crystal & space group & system & method & remark & result \\
\hline
Ni6SnMn & P4/mmm, #123 & (2,2) superlattice & r²SCAN+rVV10 & - & electronic density of states near the Fermi level (within about 0.4 eV) 0.655 states/eV per atom; spin polarisation near the Fermi level -22.20 %; maximum local spin moment 3.618 μB \\
GaInFe4 & P-3m1, #164 & (1,1) superlattice & DFT-LDA & - & electronic density of states near the Fermi level (within about 0.4 eV) 0.643 states/eV per atom; spin polarisation near the Fermi level -22.11 %; GH 53.75 GPa; Young's modulus E in the Hill approximation 146.5 GPa; C11 306.6 GPa; C12 135.9 GPa \\
RuFeTa6 & Amm2, #38 & (1,1) superlattice & OFR2 & - & electronic density of states near the Fermi level (within about 0.4 eV) 0.692 states/eV per atom \\
InAgPt2 & P4/mmm, #123 & - & v2-sregTM & - & electronic density of states near the Fermi level (within about 0.4 eV) 0.277 states/eV per atom \\
SnNb2SiAs2 & P21/m, #11 & (2,2) superlattice & r2SCAN meta-GGA & - & electronic density of states near the Fermi level (within about 0.4 eV) 0.281 states/eV per atom \\
In2Ag & P63/mmc, #194 & - & optB88-vdW & - & electronic density of states near the Fermi level (within about 0.4 eV) 0.374 states/eV per atom \\
Co4DyLaB2C2 & Amm2, #38 & (1,1) superlattice & HSE06 hybrid DFT & not the ground state & electronic density of states near the Fermi level (within about 0.4 eV) 0.264 states/eV per atom; spin polarisation near the Fermi level 8.46 %; maximum local spin moment 5.066 μB \\
Ga4Co6FeMn & Cmmm, #65 & (1,1) superlattice & r2SCAN meta-GGA & - & electronic density of states near the Fermi level (within about 0.4 eV) 0.590 states/eV per atom; spin polarisation near the Fermi level -12.97 %; maximum local spin moment 3.319 μB \\
Cr2LuYO8 & Pmma, #51 & (2,2) superlattice & r2SCAN meta-GGA & - & electronic density of states near the Fermi level (within about 0.4 eV) 0.359 states/eV per atom; spin polarisation near the Fermi level 99.95 %; maximum local spin moment 1.047 μB \\
FeV2 & I4/mmm, #139 & - & LDA (VWN) & - & electronic density of states near the Fermi level (within about 0.4 eV) 1.146 states/eV per atom; spin polarisation near the Fermi level 8.26 %; maximum local spin moment 0.232 μB \\
NbTaB4 & P6/mmm, #191 & (1,1) superlattice & DFT (PBEsol) & - & electronic density of states near the Fermi level (within about 0.4 eV) 0.321 states/eV per atom; GH 216.4 GPa; Young's modulus E in the Hill approximation 526.8 GPa; C11 620.5 GPa; C13 198.9 GPa; C33 479.6 GPa \\
MnCrTi & I4mm, #107 & - & optB86b-vdW & - & electronic density of states near the Fermi level (within about 0.4 eV) 0.667 states/eV per atom \\
CoLaSr & Cmcm, #63 & - & r2SCAN meta-GGA & - & electronic density of states near the Fermi level (within about 0.4 eV) 1.246 states/eV per atom \\
Sc4Ir2CoNi & R-3m & 1 + 1 superlattice & AM05 & - & electronic density of states near the Fermi level (within about 0.4 eV) 0.517 states/eV per atom \\
Al3RuLa & Pm-3m, #221 & - & r2SCAN meta-GGA & - & electronic density of states near the Fermi level (within about 0.4 eV) 0.273 states/eV per atom \\
Ni2Co3Fe3 & P2/c, #13 & (2,2) superlattice & DFT (PBEsol) & - & electronic density of states near the Fermi level (within about 0.4 eV) 1.091 states/eV per atom; spin polarisation near the Fermi level -42.53 %; maximum local spin moment 2.495 μB \\
Cr4Mn6AlIn & P4/mmm & 1 + 1 superlattice & M06-SX & - & electronic density of states near the Fermi level (within about 0.4 eV) 0.204 states/eV per atom \\
PtNiTiSc3 & P4/mmm, #123 & (1,1) superlattice & TM & doubtful & electronic density of states near the Fermi level (within about 0.4 eV) 0.830 states/eV per atom; maximum local spin moment 0.824 μB \\
HgZn3MnZr & R3m, #160 & - & DFT (PBEsol) & - & electronic density of states near the Fermi level (within about 0.4 eV) 0.546 states/eV per atom; spin polarisation near the Fermi level -32.24 %; maximum local spin moment 2.646 μB \\
SnCr6Ge & P-6m2, #187 & (1,1) superlattice & r2SCAN meta-GGA & - & electronic density of states near the Fermi level (within about 0.4 eV) 1.031 states/eV per atom \\
Co2YGe & Cmcm, #63 & - & DFT (PBEsol) & - & electronic density of states near the Fermi level (within about 0.4 eV) 0.740 states/eV per atom; spin polarisation near the Fermi level -11.19 %; maximum local spin moment 0.491 μB \\
Ni2YSb & P63/mmc, #194 & - & AM05 & - & electronic density of states near the Fermi level (within about 0.4 eV) 0.653 states/eV per atom \\
LaNi2In & Pmma & - & r2SCAN meta-GGA & - & electronic density of states near the Fermi level (within about 0.4 eV) 0.630 states/eV per atom \\
IrGe & P63/mmc & - & r2SCAN meta-GGA & - & electronic density of states near the Fermi level (within about 0.4 eV) 0.339 states/eV per atom \\
Ti2Ni3 & Cmcm & - & r²SCAN-L & - & electronic density of states near the Fermi level (within about 0.4 eV) 0.780 states/eV per atom \\
GaInCo4Nb4 & P4/m, #83 & (1,1) superlattice & vdW-DF-C09 & - & electronic density of states near the Fermi level (within about 0.4 eV) 0.678 states/eV per atom \\
In2SeS & P4/mmm, #123 & (1,1) superlattice & DFT (PBEsol) & - & electronic density of states near the Fermi level (within about 0.4 eV) 0.429 states/eV per atom; GH 20.71 GPa; Young's modulus E in the Hill approximation 55.94 GPa; Poisson's ratio (Voigt–Reuss–Hill average) 0.350; longitudinal wave speed cL in a polycrystal 3.839 km s⁻¹; polycrystalline transverse sound velocity 1.843 km s⁻¹ \\
Co2FeMnGe2 & Pmc21, #26 & (1,1) superlattice & r2SCAN meta-GGA & - & electronic density of states near the Fermi level (within about 0.4 eV) 0.470 states/eV per atom; spin polarisation near the Fermi level -19.27 %; maximum local spin moment 3.568 μB \\
Ca2Ni3CuSiGe & P3m1 & 2 + 2 superlattice & DFT (PBEsol) & - & electronic density of states near the Fermi level (within about 0.4 eV) 0.518 states/eV per atom \\
AlNi2Si2 & P-3m1, #164 & - & v2-sregTM & - & electronic density of states near the Fermi level (within about 0.4 eV) 0.276 states/eV per atom \\
Ag8InSbBi2 & P-4m2, #115 & (2,2) superlattice & EV93 & - & electronic density of states near the Fermi level (within about 0.4 eV) 0.324 states/eV per atom \\
Ge2AsP & Amm2, #38 & (1,1) superlattice & r2SCAN meta-GGA & - & electronic density of states near the Fermi level (within about 0.4 eV) 0.229 states/eV per atom \\